DFT results

Task: estimate the PET-OMat-S (machine-learned potential) result for KBa2AsBr2 [Amm2].
Answer: mean atomic volume 40 Å3/atom

Q: What does DFT-PBEsol give for B substituting for C in otavite (CdCO3) [R-3c] (25% B) (remark: doubtful)?
A: The cell spin magnetic moment is 0.437 μ_B and the maximum local spin moment is 0.140 μ_B.

Task: estimate the DFT-r2SCAN result for a neutral Cs vacancy (V(Cs)) in cubic Cs2LiIrC6N6 [Fm-3m] (32-atom cell).
Answer: cell spin magnetic moment 1 μ_B and maximum local spin moment 0.254 μ_B

Task: estimate the DFT-r2SCAN result for the monoclinic ordered Hf0.5Ti0.5O2(001) surface [C2/m] (12.9 Å film).
Answer: ionisation energy 7.0 eV

Task: estimate the PET-OMat-S (machine-learned potential) result for the trigonal tantalum heminitride(10-10) surface [P-3m1] (5.4 Å film).
Answer: surface energy σ 2.7 J/m2

Task: estimate the DFT-PBEsol result for a (0001) film of tantalum digermanide (about 11 Å thick, with As for the outermost Ge).
Answer: work function φ 4.4 eV

Q: What does DFT-r2SCAN give for neutral interstitial Th (Th(i)) in tetragonal Th3Al2 [P4/mbm] (30-atom cell, Th-rich)?
A: The defect formation enthalpy ΔH_f is 2.7 eV.

Task: estimate the DFT-PBE result for the wurtzite aluminium nitride(10-10) surface [P63mc] (13.5 Å film).
Answer: electron affinity χ 3.0 eV
As measured, AlN (wurtzite, P63mc) has an electron affinity of 1.9 eV (298 K).

Task: estimate the r²SCAN+D3(BJ) result for a sheet of Bi2Sb4Te9 [Cm] (1 layer).
Answer: ΔH_f -0.1 eV per atom

Task: estimate the PBE+D3(BJ) result for In3GaSe4 [Cm].
Answer: mean atomic volume 28 Å3/atom

Q: What does DFT-PBEsol give for substitutional Ge on the vanadium site (Ge(V)) in tetragonal BVS4 [I-4] (1 in 5)?
A: The cell parameter a is 5.060 Å, the length of lattice vector c is 9.014 Å, the average distance from the dopant site to its 4 nearest neighbors is 2.248 Å and the relative variation of the volume per atom is -0.648 %.

Task: estimate the DFT (LDA) result for cubic BST 50/50 [Fm-3m].
Answer: calculated band-gap energy 1.7 eV
As measured, Ba0.5Sr0.5TiO3 (alloy, Pm-3m) has an optical gap of 3.96 eV (film).